Crystal, Symmetry, Method, Result
MgNiGa6, R-3m, DFT-r2SCAN, Ni–Ga nearest-neighbor distance 2.32 Å; Mg–Ga nearest-neighbor distance 2.82 Å
UMnAsN, "P4/nmm, #129", DFT-r2SCAN, U–N nearest-neighbor distance 2.27 Å; Mn–As nearest-neighbor distance 2.51 Å